r2SCAN meta-GGA gives a Ti_Hf-V_Hf pair in hafnium(IV) oxide (HfO2) (Pca21) (remark: Ti_Hf–v_Hf can rearrange into a lower defect; v_Hf can rearrange into a lower defect) a binding energy of the complex for Ti_Hf^{0} + V_Hf^{2-} -> (Ti_Hf-V_Hf)^{2-} (energy cost of separating the pair) of 0.46 eV.